YLaAl2O6 (space group P-3m1), on the lattice of YLuAl2O6
functional: DFT-PBE
mean NN distance: 1.914 Å
average nearest-neighbor distance at the 6-coordinate La site: 2.311 Å

ordered AlAs0.25P0.75 (space group P-43m, #215), in the Ga4AsP3 lattice
functional: DFT-PBE
mean NN distance: 2.402 Å
average nearest-neighbor distance at the 4-coordinate Al site: 2.409 Å

Co2BeGa (space group Fm-3m, #225), in the Co2MnGa lattice
functional: DFT-PBEsol
mean NN distance: 2.439 Å
average nearest-neighbor distance at the 8-coordinate Be site: 2.439 Å

Ga3Al3As5Sb (space group P3m1), +3% biaxial strain in the (10-10) plane, other dimensions held
functional: DFT-PBE
mean NN distance: 2.545 Å
minimum distance from Ga to its nearest neighbors: 2.540 Å
longest Ga–neighbour distance in the first coordination sphere: 2.757 Å

CdSbSe3 (space group C2/m), on the lattice of CdSbTe3
functional: PBE+D3(BJ)
mean NN distance: 2.615 Å
average nearest-neighbor distance at the 3-coordinate Se site: 2.818 Å

CdCoBr4, 2D form, +2% in-plane biaxial strain
functional: DFT-PBE
mean NN distance: 2.665 Å
separation of the outermost nuclei along the surface normal: 2.945 Å
minimum distance from Cd to its nearest neighbors: 2.808 Å
longest Cd–neighbour distance in the first coordination sphere: 2.834 Å

ScAl3N4 (space group P3m1), on the lattice of GaAl3N4
functional: DFT-PBE
mean NN distance: 1.893 Å
average nearest-neighbor distance at the 4-coordinate Sc site: 2.016 Å

MoVN2 (space group P4/mmm), on the lattice of NbVN2
functional: DFT-PBEsol
mean NN distance: 2.122 Å
average nearest-neighbor distance at the 6-coordinate Mo site: 2.125 Å

AlBAs2 (space group R3m, #160), +3% strain along [0001], no Poisson relaxation
functional: DFT (LDA)
mean NN distance: 2.191 Å
minimum distance from As to its nearest neighbors: 2.094 Å
longest As–neighbour distance in the first coordination sphere: 2.522 Å

MnTiCl6, 2D form, -1.2% in-plane biaxial strain
functional: DFT-PBEsol
mean NN distance: 2.358 Å
separation of the outermost nuclei along the surface normal: 2.744 Å
minimum distance from Ti to its nearest neighbors: 2.345 Å
longest Ti–neighbour distance in the first coordination sphere: 2.345 Å

NaCl-type tin(II) telluride, in the PbTe lattice
functional: DFT-PBEsol
mean NN distance: 3.221 Å
average nearest-neighbor distance at the 6-coordinate Sn site: 3.221 Å

AgGaSSe (space group Cm, #8), in the InGaSSe lattice
functional: PBE+D3(BJ)
mean NN distance: 2.419 Å
average nearest-neighbor distance at the 4-coordinate Ag site: 2.673 Å

BaHfN2 (space group R3m), +2.4% biaxial strain in the (0001) plane, other dimensions held
functional: DFT-PBEsol
mean NN distance: 2.146 Å
minimum distance from Ba to its nearest neighbors: 2.512 Å
longest Ba–neighbour distance in the first coordination sphere: 2.512 Å

ordered GaTe0.75S0.25 (space group P3m1, #156), ε_biax = -3% in the (0001) plane, all other strains zero
functional: PBE+D3(BJ)
mean NN distance: 2.495 Å
minimum distance from Te to its nearest neighbors: 2.614 Å
longest Te–neighbour distance in the first coordination sphere: 2.621 Å

ordered Si0.25Ge0.75C (space group P-43m, #215), +2% strain along [001], no Poisson relaxation
functional: DFT-PBEsol
mean NN distance: 1.940 Å
minimum distance from C to its nearest neighbors: 1.913 Å
longest C–neighbour distance in the first coordination sphere: 1.985 Å

thortveitite (scandium disilicate) (space group C2/m, #12), ε_biax = +2% in the (001) plane, all other strains zero
functional: DFT-PBE
mean NN distance: 1.740 Å
minimum distance from Sc to its nearest neighbors: 2.138 Å
longest Sc–neighbour distance in the first coordination sphere: 2.256 Å